Calculated properties

Task: estimate the DFT (r2SCAN) result for the (10-10) surface of CaAl12O19 (space group P63/mmc) (ending in Ca (out of CaAl6O2) over O, half a plane of O, Al6O2 (out of CaAl6O2) and 2 O, from the bulk band edges).
Answer: valence band maximum below the vacuum level 6.7 eV

Task: estimate the hybrid DFT (HSE06) result for the (010) surface of Cd3Se2S (space group Cc) (ending in Cd2Se2 over Cd2SeS, from the bulk band edges).
Answer: valence band maximum below the vacuum level 6.4 eV

Task: estimate the r2SCAN+U result for the (121) surface of orthorhombic YFeO3 (space group Pnma) (ending in O over 2 O, O and O, from the bulk band edges).
Answer: valence band maximum below the vacuum level 6.5 eV

Q: What does DFT (r2SCAN) give for the (110) surface of Sr3CuIrO6 (space group C2/c) (ending in Cu over O, from the bulk band edges)?
A: The valence band maximum below the vacuum level is 3.8 eV.

Task: estimate the DFT (r2SCAN) result for ZnGeAsP(110) (space group Cc) (a half layer of As termination above Zn, As and Ge, from the bulk band edges).
Answer: valence band maximum below the vacuum level 4.6 eV

Q: What does hybrid DFT (HSE06) give for chondrodite Mg5Si2O8F2(001) (O termination above MgO, from the bulk band edges)?
A: The valence band maximum below the vacuum level is 8.9 eV.

Q: What does hybrid DFT (HSE06) give for Ba3IrO6(11-1) (space group C2/m) (O termination above Ba, from the bulk band edges)?
A: The valence band maximum below the vacuum level is 4.5 eV.

Task: estimate the hybrid DFT (HSE06) result for Ag2AlBO4(101) (space group I-4) (Ag termination above O, from the bulk band edges).
Answer: valence band maximum below the vacuum level 5.9 eV

Task: estimate the DFT (r2SCAN) result for Ag3SbS4(001) (space group I-42m) (a half layer of Ag termination above 2 S, from the bulk band edges).
Answer: valence band maximum below the vacuum level 5.5 eV

Q: What does DFT (r2SCAN) give for SrAg2GeF8(001) (space group P2/m) (3 F termination above SrGe, from the bulk band edges)?
A: The valence band maximum below the vacuum level is 6.4 eV.

Q: What does DFT (r2SCAN) give for the (100) surface of BaLa2PdO5 (space group P4/mbm) (ending in La over 2 O, from the bulk band edges)?
A: The valence band maximum below the vacuum level is 3.7 eV.

Task: estimate the hybrid DFT (HSE06) result for the (110) surface of In2GeS4 (space group C2/m) (ending in half a plane of Ge over S, from the bulk band edges).
Answer: valence band maximum below the vacuum level 5.4 eV

Task: estimate the DFT (r2SCAN) result for RuSi4P4(101) (space group P1) (P termination above P and Si, from the bulk band edges).
Answer: valence band maximum below the vacuum level 5.6 eV

Task: estimate the r2SCAN+U result for CaMnF5(10-2) (space group C2/c) (F termination above CaMnF3, from the bulk band edges).
Answer: valence band maximum below the vacuum level 6.8 eV

Q: What does DFT (r2SCAN) give for the (110) surface of CuSbOSe (space group Aem2) (ending in Sb over Se, from the bulk band edges)?
A: The valence band maximum below the vacuum level is 4.8 eV.

Q: What does r2SCAN+rVV10 give for the (001) surface of K2AgTaS4 (space group Fddd) (ending in K over 2 S, from the bulk band edges)?
A: The valence band maximum below the vacuum level is 5.1 eV.